When rhombohedral Sc2(CN2)3(01-12) surface in R-3c (N termination above C, from the bulk band edges) is calculated with r2SCAN meta-GGA, the EA is 3.30 eV.
We ran r2SCAN with HSE06 band edges on a vacancy on the palladium sublattice in monoclinic BaPd(PO4)2 in C2/m and found that its trap level E_t − E_v (2-/3-) is 2.50 eV and its trap depth E_c − E_t (2-/3-) is 0.10 eV.